We ran r2SCAN on a Ga atom (bonded to 4 O; 3.12 Å from the defect) at interstitial H (charge -1; as a hydroxyl; nearest metals Zn at 2.6 Å, Zn at 2.7 Å, Ga at 2.7 Å, In at 2.8 Å and Ga at 2.9 Å) in amorphous multicomponent oxide with In, Ga and Zn cations in a mole ratio of 1:3:2 (remark: not checked against measurements; a learned potential made the glass; metals trap two of the electrons, and in HSE06 such forms are almost never as stable as charge +1; without the cell's charged background, about 0.2 eV higher per unit of positive charge; with the core hole its sign may differ) and found that its initial-state Ga 1s core-level binding energy shift relative to the Ga average in the defect-free film is 0.09 eV and its initial-state ΔBE(Ga 1s) vs. the same atom without the defect is 0.12 eV.
We ran transition-state theory with Eckart tunneling on PBE0-D3(BJ)//ωB97X-D3(BJ) on the gas-phase protolysis TiH(CH3)Cp2 + H2 → TiH2Cp2 + CH4 (remark: the same calculation in ωB97M-V missed its lab check on rates; part of the path wasn't followed, so the barrier may be higher) and found that its log₁₀[k∞(100 °C)/(cm³ molec⁻¹ s⁻¹)] is -16.7, its log₁₀[k∞(200 °C)/(cm³ molec⁻¹ s⁻¹)] is -16.1, its log₁₀[k∞(300 °C)/(cm³ molec⁻¹ s⁻¹)] is -15.6 and its log₁₀[k∞(400 °C)/(cm³ molec⁻¹ s⁻¹)] is -15.3.
We ran r²SCAN on r²SCAN+rVV10 geometries on a surface Zn atom (bonded to 4 O; 1.3 Å below the adsorbate-free surface's top heavy atom; one of 2 alike) beside reacted iPrOH (split into C3H7O (on Zn) and H (on O)) on (0001)-oriented wurtzite-phase ZnO, surface-hydroxylated to 5.6 bridging OH groups/nm² (θ = 0.92 nm⁻²) (remark: the slab has an unscreened polarization field; other products may be lower) and found that its ground-state QTAIM charge of Zn is 1.29 e and its QTAIM charge of Zn in the presence of the core hole, including the hole's charge is 1.86 e.
When the reaction O-H* + Mn(iPr-amd)2 → O-Mn(iPr-amd)* + HiPr-amd (first ligand exchange; iPr-amd = N,N'-diisopropylacetamidinato) on hydroxylated (-111) surface of monoclinic HfO2, bearing 2.3 terminal and 2.3 bridging OH groups per square nanometre (periodic surface cell, 1.31 nm²) is calculated with rev-vdW-DF2//r²SCAN+rVV10 (remark: r2SCAN+rVV10 missed its lab check on barriers; a barrierless path may exist), the overall reaction barrier, maximum energy rise from any state to a subsequent state, including product desorption is 0.78 eV.